Computed values

We ran r²SCAN on cubic MgTiRhAl (F4̄3m) and found that its largest Pockels coefficient is 0.80 pm/V, its largest n3r is 79.7 pm/V, its largest n3r over the permittivity along the field is 2.00 pm/V and its refractive index is 4.641. When hexagonal Tb₃CuSnS₇ (P6₃) is calculated with r²SCAN, the largest Pockels coefficient is 1.34 pm/V, the largest n3r is 25.0 pm/V and the largest n3r over the permittivity along the field is 1.72 pm/V. We ran r2SCAN and r2SCAN+rVV10 on triclinic Ba₂Se₃S (P1) and found that its largest Pockels coefficient is 1.61 pm/V, its largest n3r is 26.1 pm/V and its largest n3r over the permittivity along the field is 2.54 pm/V. When Te2SO4F6 (P212121) is calculated with r²SCAN, the largest Pockels coefficient is 2.36 pm/V, the largest n3r is 10.8 pm/V and the largest n3r over the permittivity along the field is 1.87 pm/V. We ran r²SCAN on tetragonal InAlP₂ (P4̄m2) and found that its largest Pockels coefficient is 1.71 pm/V, its largest n3r is 41.3 pm/V and its largest n3r over the permittivity along the field is 3.78 pm/V. We ran r2SCAN and r2SCAN+rVV10 on Mo2Te3Se (P3m1) and found that its largest Pockels coefficient is 2.72 pm/V, its largest n3r is 65.3 pm/V and its largest n3r over the permittivity along the field is 7.69 pm/V. When monoclinic Ta₂O₅ (Cm) is calculated with r²SCAN, the largest Pockels coefficient is 2.77 pm/V, the largest n3r is 25.9 pm/V and the largest n3r over the permittivity along the field is 1.15 pm/V. We ran r2SCAN and r2SCAN+rVV10 on monoclinic In₂Se₃ (Cc) and found that its largest Pockels coefficient is 12.5 pm/V, its largest n3r is 242 pm/V and its largest n3r over the permittivity along the field is 18.6 pm/V. We ran r2SCAN and r2SCAN+rVV10 on Sr2ZnSbAs (Cmc21) and found that its largest Pockels coefficient is 1.55 pm/V, its largest n3r is 45.5 pm/V and its largest n3r over the permittivity along the field is 2.82 pm/V. When RhSbTe (P213) is calculated with r²SCAN, the largest Pockels coefficient is 0.32 pm/V, the largest n3r is 36.1 pm/V, the largest n3r over the permittivity along the field is 1.22 pm/V and the refractive index is 4.813. We ran r²SCAN on La3AuSnS7 (P63) and found that its largest Pockels coefficient is 0.94 pm/V, its largest n3r is 17.3 pm/V and its largest n3r over the permittivity along the field is 1.01 pm/V. We ran r²SCAN on tetragonal La₂MoO₆ (I4̄2m) and found that its largest Pockels coefficient is 2.56 pm/V, its largest n3r is 19.6 pm/V and its largest n3r over the permittivity along the field is 1.45 pm/V. When inverse spinel MgIn₂O₄ (P4₁22) is calculated with r²SCAN, the largest Pockels coefficient is 0.02 pm/V, the largest n3r is 0.19 pm/V and the largest n3r over the permittivity along the field is 0.02 pm/V. We ran r2SCAN and r2SCAN+rVV10 on orthorhombic CaAu₂SnSe₄ (I222) and found that its largest Pockels coefficient is 1.29 pm/V, its largest n3r is 28.0 pm/V and its largest n3r over the permittivity along the field is 3.20 pm/V. When monoclinic CaZn₃F₈ (Cm) is calculated with r²SCAN, the largest Pockels coefficient is 2.46 pm/V, the largest n3r is 8.23 pm/V and the largest n3r over the permittivity along the field is 0.89 pm/V. When orthorhombic K₃B₃O₄(OH)₄·2H₂O (Cmc2₁) is calculated with r²SCAN, the largest Pockels coefficient is 1.40 pm/V, the largest n3r is 4.66 pm/V and the largest n3r over the permittivity along the field is 0.75 pm/V. When cubic Mg₃ZnTe₄ (P4̄3m) is calculated with r2SCAN and r2SCAN+rVV10, the largest Pockels coefficient is 2.16 pm/V, the largest n3r is 28.4 pm/V, the largest n3r over the permittivity along the field is 3.56 pm/V and the refractive index is 2.36. We ran r²SCAN on Sm3AgSiS7 (P63) and found that its largest Pockels coefficient is 1.26 pm/V, its largest n3r is 22.1 pm/V and its largest n3r over the permittivity along the field is 1.41 pm/V. When Cu2Ga2TeS3 (C2) is calculated with r²SCAN, the largest Pockels coefficient is 4.67 pm/V, the largest n3r is 117 pm/V and the largest n3r over the permittivity along the field is 10.5 pm/V. We ran r²SCAN on orthorhombic Mg₂GaSbN₄ (Pmn2₁) and found that its largest Pockels coefficient is 1.57 pm/V, its largest n3r is 19.0 pm/V and its largest n3r over the permittivity along the field is 1.93 pm/V. We ran r²SCAN on orthorhombic NaAl(CO₃)(OH)₂ (Imma) and found that its largest Pockels coefficient is 0.00 pm/V, its largest n3r is 0.00 pm/V and its largest n3r over the permittivity along the field is 0.00 pm/V. We ran r2SCAN and r2SCAN+rVV10 on orthorhombic Bi₃InS₆ (Cmc2₁) and found that its largest Pockels coefficient is 13.4 pm/V, its largest n3r is 496 pm/V and its largest n3r over the permittivity along the field is 6.31 pm/V. When hexagonal Ba₃Sc₂TeO₉ (P6₃mc) is calculated with r²SCAN, the largest Pockels coefficient is 1.10 pm/V, the largest n3r is 8.77 pm/V and the largest n3r over the permittivity along the field is 0.38 pm/V. We ran r²SCAN on tetragonal Ag₂S (P4/nmm) and found that its largest Pockels coefficient is 0.00 pm/V, its largest n3r is 0.00 pm/V and its largest n3r over the permittivity along the field is 0.00 pm/V.